Task: estimate the r2SCAN meta-GGA result for F_O in low-density a-InGaZnO₄ (5.24 g/cm³) (fluorine incorporated as fluoride, bridging zinc (2.03 Å) and indium (2.15 Å), defect charge +1) (remark: a learned potential made the glass).
Answer: highest harmonic frequency from a partial Hessian of the defect atoms only 382 cm-1 and AIM charge q(F) of that atom -0.79 e